Ti2SSe2Te (space group P3m1, trigonal) by r2SCAN+rVV10 → density 5.039 g/cc, average nearest-neighbour interatomic distance 2.540 Å, lattice parameter a 3.558 Å, lattice parameter c 12.43 Å, ⟨d_NN⟩ (Ti site, 6-fold coordination) 2.574 Å
Au2HgSnS3Te (space group Cm) by r2SCAN → density 7.189 g/cc, average nearest-neighbour interatomic distance 2.437 Å, lattice parameter a 8.801 Å, b 8.114 Å, lattice parameter c 7.403 Å, β angle of the conventional unit cell 125.0 °
La2AsTe (space group P4/mmm, tetragonal) by r2SCAN → density 6.239 g/cc, average nearest-neighbour interatomic distance 3.171 Å, lattice parameter a 4.490 Å, lattice parameter c 6.342 Å, ⟨d_NN⟩ (Te site, 6-fold coordination) 3.173 Å
Be4SeS3 (space group I4mm, tetragonal) by HSE06+D3 → density 2.619 g/cc, average nearest-neighbour interatomic distance 2.120 Å, lattice parameter a 4.932 Å, lattice parameter c 11.01 Å, average distance between Se and its 4 nearest neighbours 2.232 Å, average distance between S and its 4 nearest neighbours 2.110 Å
PtAl7 intermetallic (space group P2/m, monoclinic) by r2SCAN → density 5.167 g/cc, average nearest-neighbour interatomic distance 2.744 Å, lattice parameter a 4.765 Å, b 2.848 Å, lattice parameter c 9.238 Å, β angle of the conventional unit cell 100.1 °
LaHBrI (space group P6_3mc, hexagonal) by HSE06+D3 → density 5.096 g/cc, average nearest-neighbour interatomic distance 2.772 Å, lattice parameter a 4.155 Å, lattice parameter c 15.11 Å, ⟨d_NN⟩ (La site, 3-fold coordination) 2.399 Å
titanium chromium nitride Ti3CrN4 (space group Pm-3m, cubic) by r2SCAN → density 5.590 g/cc, average nearest-neighbour interatomic distance 2.106 Å, lattice parameter a 4.212 Å, average distance between Ti and its 6 nearest neighbours 2.106 Å, average distance between Cr and its 6 nearest neighbours 2.106 Å
sodium aluminum telluride NaAlTe2 (space group I-42d, tetragonal) by HSE06 → density 3.723 g/cc, average nearest-neighbour interatomic distance 2.742 Å, lattice parameter a 7.095 Å, lattice parameter c 10.82 Å, ⟨d_NN⟩ (Na site, 4-fold coordination) 3.117 Å
LaLuNi6Cu4 (space group P6/mmm) by r2SCAN → density 9.178 g/cc, average nearest-neighbour interatomic distance 2.485 Å, lattice parameter a 4.951 Å, lattice parameter c 7.844 Å, average distance between La and its 18 nearest neighbours 3.072 Å, average distance between Lu and its 18 nearest neighbours 3.045 Å
NbTaSrCa3O9 (space group P3m1, trigonal) by r2SCAN → density 4.601 g/cc, average nearest-neighbour interatomic distance 2.063 Å, lattice parameter a 5.664 Å, lattice parameter c 8.128 Å, average distance between Ca and its 9 nearest neighbours 2.724 Å
TiTaWAl intermetallic (space group Imm2, orthorhombic) by r2SCAN → density 11.16 g/cc, average nearest-neighbour interatomic distance 2.769 Å, average distance between Ta and its 8 nearest neighbours 2.770 Å
Pd4Si3Ge (space group Pm, monoclinic) by r2SCAN → density 8.004 g/cc, average nearest-neighbour interatomic distance 2.444 Å, lattice parameter a 5.611 Å, b 3.494 Å, lattice parameter c 6.164 Å, β angle of the conventional unit cell 90.05 °
yttrium oxide YO2 (space group C2/m, monoclinic) by r2SCAN → density 5.201 g/cc, average nearest-neighbour interatomic distance 1.988 Å, lattice parameter a 6.702 Å, b 3.750 Å, lattice parameter c 6.187 Å, β angle of the conventional unit cell 96.77 °
strontium calcium tungsten oxide SrCaW2O8 (space group I-4, tetragonal) by r2SCAN → density 6.234 g/cc, average nearest-neighbour interatomic distance 1.908 Å, lattice parameter a 5.342 Å, lattice parameter c 11.63 Å, ⟨d_NN⟩ (Ca site, 8-fold coordination) 2.498 Å
CdAg2GeSe2Te2 (space group Fmm2, orthorhombic) by PBEsol → density 5.955 g/cc, average nearest-neighbour interatomic distance 2.546 Å, lattice parameter a 8.520 Å, b 8.752 Å, lattice parameter c 12.18 Å, ⟨d_NN⟩ (Ge site, 4-fold coordination) 2.513 Å
zinc cadmium oxide ZnCd3O4 (space group Pm-3m, cubic) by r2SCAN → density 7.851 g/cc, average nearest-neighbour interatomic distance 2.311 Å, lattice parameter a 4.621 Å, average distance between Zn and its 6 nearest neighbours 2.311 Å, average distance between Cd and its 6 nearest neighbours 2.311 Å